| formula | space group | system | theory | remark | result | observed |
|---|---|---|---|---|---|---|
| AgInSO | P2/m | - | SevenNet-l3i5 (machine-learned potential) | - | maximum zone-centre phonon frequency ω_max of the modelled cell 469.9 cm^-1 | - |
| MgSc₂O | No. 160 | - | r2SCAN | - | electronic DOS in a window of about ±0.2 eV centered on the Fermi energy 0.758 states/eV per atom; Fermi-surface average of vF 2.833 10⁵ m/s | - |
| hexagonal CsVCl₃(11-20) surface | - | 10.8 Å thick layer | r2SCAN | not the ground state | electron affinity χ 2.59 eV | - |
| Rb₂MgZnF₆ | No. 123 | Ga-on-Zn substitution, substitution level 1/4 | r2SCAN | - | total magnetic moment per cell 1 μB; largest local magnetic moment (spin contribution) 0.509 μB | - |
| Mg₂CoH₅ | No. 129 | Fe-on-Co substitution, substitution level 1/8 | B3LYP | - | computed largest eigenvalue gap in the neighborhood of the Fermi level 1.398 eV; computed energy of the lowest unoccupied state relative to the highest occupied state 1.398 eV; total magnetic moment per cell 1 μB; largest local magnetic moment (spin contribution) 0.655 μB | undoped Mg2CoH5 (P4/nmm): band gap 2.0 eV (empty Mg p-states to valence band edge, X-ray absorption and emission) |
| MgCdHg6Se8 | Amm2 | - | HSE06 | - | computed largest eigenvalue gap in the neighborhood of the Fermi level 0.372 eV; computed energy of the lowest unoccupied state relative to the highest occupied state 0.372 eV | - |
| Ir₂Co₅(0 0 1) surface | No. 12 | 5.6 Å thick layer | mTASK | - | electronic DOS in a window of about ±0.2 eV centered on the Fermi energy 0.694 states/eV per atom; spin polarisation of the electronic states near the Fermi level -55.89 %; largest local magnetic moment (spin contribution) 2.354 μB | - |
| SrB₂PtO₆ | No. 148 | - | SevenNet-0 (machine-learned potential) | - | elastic constant C44 36.83 GPa; Poisson's ratio (Hill) 0.325 | - |